Calculated properties

r2SCAN+rVV10 predicts that O4 P2 Sn3 (P3) (remark: the crystal is unstable) has an energy cost of O2 loss of 5.48 eV per molecule. r2SCAN gives Ac1 O3 Pd1 (Pnma) (remark: the crystal is unstable) an energy cost of O2 loss of 0.42 eV per molecule. r2SCAN gives Ba1 Ir1 O6 Ra2 (R-3) an energy cost of O2 loss of 4.14 eV per molecule and a first-step weight loss due to O2 release of 4.6 %. r2SCAN+U gives olivine-type CoPO4 (remark: the crystal is unstable) an energy cost of O2 loss of -1.28 eV per molecule. r2SCAN gives Ba3IrO6 (C2/m) an energy cost of O2 loss of 3.30 eV per molecule and a first-step weight loss due to O2 release of 2.3 %. r2SCAN+U predicts that Ac1 Fe1 O6 Sr1 Ta1 (Pc) has an energy cost of O2 loss of 6.71 eV per molecule and a first-step weight loss due to O2 release of 2.5 %. r2SCAN+U gives As2 Co3 O8 (R-3m) (remark: the crystal is unstable) an energy cost of O2 loss of 3.30 eV per molecule. r2SCAN predicts that O3 Po1 Rb1 (Pm-3m) has an energy cost of O2 loss of 0.50 eV per molecule and a first-step weight loss due to O2 release of 2.3 %. r2SCAN gives Ra6Bi2O11 (C2/c) an energy cost of O2 loss of 3.53 eV per molecule and a first-step weight loss due to O2 release of 1.6 %. r2SCAN gives Fr1 Na1 O8 Rb2 Ru2 (P-3m1) an energy cost of O2 loss of 1.69 eV per molecule and a first-step weight loss due to O2 release of 0.7 %. r2SCAN+rVV10 predicts that α-SnO (P4/nmm) (remark: the crystal is unstable) has an energy cost of O2 loss of 5.70 eV per molecule. r2SCAN gives Cl3 O3 P1 Sn1 (P-1) (remark: the crystal is unstable) an energy cost of O2 loss of 5.67 eV per molecule. r2SCAN predicts that Ba2MgIrO6 (Fm-3m) has an energy cost of O2 loss of 4.05 eV per molecule and a first-step weight loss due to O2 release of 4.5 %. r2SCAN+U predicts that As1 Co8 O28 P7 (P1) (remark: the crystal is unstable) has an energy cost of O2 loss of 2.42 eV per molecule.